DFT-HSE06 run on h-BN, magnesium-carbon pair (Mg_{B}–C_{B}), at the measured lattice, charge -1, spin 1/2, about C1 symmetry, nucleus: B with 3 N at 1.44 to 1.46 Å, 2.48 Å from the atom with the most spin (remark: this charge is never the stable one) finished: quadrupole coupling eQVzz/h of ¹¹B = 3.35 MHz, field-gradient asymmetry η = 0.10, net spin on the atom (in its Voronoi cell) = 0.044 electrons, net s spin on the atom (in its PAW sphere) = 0.002 electrons, net p spin on the atom (in its PAW sphere) = 0.024 electrons
DFT-HSE06 run on wurtzite GaN (P63mc), B on Ga's site next to P on N's site, charge +1, spin 1/2, about Cs symmetry, nucleus: B with 3 N at 1.57 to 1.58 Å and 1 P at 2.15 Å, part of the defect, 2.15 Å from the atom with the most spin (remark: this charge is never the stable one) finished: quadrupole coupling eQVzz/h of ¹¹B = 2.17 MHz, field-gradient asymmetry η = 0.02, net spin on the atom (in its Voronoi cell) = 0.058 electrons, net s spin on the atom (in its PAW sphere) = -0.003 electrons, net p spin on the atom (in its PAW sphere) = 0.017 electrons
DFT-HSE06 run on hafnon (HfSiO4), vacancy-boron pair (V_{O}–B_{Si}), charge 0, spin 1/2, about Cs symmetry, nucleus: B with 3 O at 1.39 Å, part of the defect, 4.13 Å from the atom with the most spin finished: quadrupole coupling eQVzz/h of ¹¹B = 3.37 MHz, field-gradient asymmetry η = 0.13, net spin on the atom (in its Voronoi cell) = 0.073 electrons, net p spin on the atom (in its PAW sphere) = 0.003 electrons